Calculated properties

Q: What does MACE-MPA-0 (machine-learned potential) give for the (11-20) surface of CsRbPtC2 (P3m1) (11.0 Å film)?
A: The surface energy per unit area is 0.28 J/m².

Task: estimate the r2SCAN-L result for the (100) surface of Tl6SePo2 (C2/m) (8.9 Å film) (remark: doubtful: it includes the strain energy of another functional's geometry).
Answer: surface energy per unit area 0.13 J/m²

Q: What does r²SCAN give for the (11-20) facet of InB3N4 (P3m1) (6.9 Å film)?
A: The surface energy per unit area is -0.77 J/m².

Q: What does GGA-PBEsol give for the (1 0 0) facet of TiSbTe (Immm) (11.1 Å film)?
A: The surface energy per unit area is 1.17 J/m².

Task: estimate the HSE06 result for the (11-20) facet of Mg3Pd (P6_3/mmc) (6.9 Å film) (remark: doubtful: it includes the strain energy of another functional's geometry).
Answer: surface energy per unit area 0.88 J/m²

Task: estimate the MS-PBEl result for the (010) surface of Pb2SnSSe2 (Imm2) (12.0 Å film) (remark: doubtful: it includes the strain energy of another functional's geometry).
Answer: surface energy per unit area 0.09 J/m²

Q: What does HSE06 give for the (1 0 0) facet of PdAuSn6Sb2 (C2) (5.8 Å film) (remark: doubtful: it includes the strain energy of another functional's geometry)?
A: The surface energy per unit area is 0.34 J/m².

Q: What does PET-OMat-S (machine-learned potential) give for the (11-20) facet of NaSmTe2 (R-3m) (9.0 Å film)?
A: The surface energy per unit area is 0.46 J/m².